Within SevenNet-l3i5 (machine-learned potential), Cu4Al3GaO8 (C2/m, No. 12) is found to have a transverse wave speed cT in a polycrystalline solid of 3.587 km/s and a Debye temperature from elastic constants of 546.4 K.

Within DFT-PBEsol, GdP5(001) surface (P21/m, No. 11) (t_film = 10.4 Å) (remark: doubtful: the cell's symmetry or starting geometry may have kept it from a lower structure) is found to have a surface formation energy of 1.4 J m⁻².

Within mBEEF, S_{O} in BaWO4 (C2/c, No. 15) (site fraction 1/16) (remark: doubtful: it includes the strain energy of another functional's geometry) is found to have a substitutional energy of 3.2 eV.

Within DFT (LDA), Mg3Ge2(100) surface (P43212, No. 96) (t_film = 10.6 Å) is found to have a density of states within about 0.2 eV of the Fermi energy of 0.317 states/eV per atom.

Within DFT-HSE06, CoCuAl2(110) surface (Fm-3m, No. 225) (t_film = 4.1 Å) is found to have a calculated E_gap of 0.0 eV.

Sc15TaAg8Zn8 (I4mm) was studied in WC, where its density of states within about 0.4 eV of the Fermi energy equals 0.910 states/eV per atom.

S_{B} in Ta3B2 (P4/mbm, No. 127) (site fraction 1/12) was studied in DFT-r2SCAN, where its substitutional energy equals 0.8 eV.

HfZrC2 (P-3m1, No. 164) was studied in DFT-r2SCAN, where its a equals 3.306 Å and its unit-cell parameter c equals 16.21 Å.

A neutral N vacancy (next to 1 Ga and 3 Si) in Zn3Ga2Si3N8 (Cmm2) (32-atom cell, from the pure elements) was studied in DFT-PBEsol, where its formation enthalpy equals 5.0 eV.

Within DFT-HSE06, Ir_{Zr} in reidite (ZrSiO4) (site fraction 1/8) is found to have a calculated energy gap between occupied and unoccupied states of 1.986 eV, a total spin magnetic moment of the cell of 1 Bohr magnetons and a largest single-site spin moment (m_max) of 0.595 Bohr magnetons.

Within PET-OMat-S (machine-learned potential), NiCuAl2 (Fm-3m, No. 225) is found to have a heat of formation of -0.4 eV atom⁻¹.

Within DFT-PBEsol, the (11-20) surface of SrAu2AgZn2 (P-3m1) (8.9 Å film) is found to have a surface formation energy of 1.0 J m⁻².

Ti_{Hf} in a sheet of HfS2 (25% Ti-doped) was studied in WC, where its ionisation energy equals 6.2 eV.

Within DFT-r2SCAN, RbAgBr3 (I4/m, No. 87) is found to have a density of states within about 0.4 eV of the Fermi energy of 0.239 states/eV per atom.

Within DFT-PBEsol, a (001)-oriented slab of Sc2TaNbGe2 (thickness of about 15 Å, with substitution of the outermost Sc by Zr) is found to have a density of states within about 0.2 eV of the Fermi energy of 1.070 states/eV per atom.

ScInCr2O8 (P-3m1, No. 164) was studied in DFT-PBEsol (remark: doubtful), where its electron effective mass equals 1.17 m₀.